Calculated properties

amorphous Al₂O₃ bearing 7.2 OH per nm², with adsorbed TiI₄, non-dissociative adsorption, θ = 0.90 nm⁻² by r2SCAN+rVV10 (remark: partly dissociated, with a bond stretched by over 18%; one small patch, and a learned potential made the glass; the surface is metastable, as it has a lower form; a bond of the surface opens) -> shortest bond from adsorbate Ti to surface O 1.97 Å, shortest hydrogen bond (O-H···I, from the surface's H to the acceptor) 2.32 Å, largest change in I-Ti bond length on adsorption 0.460 Å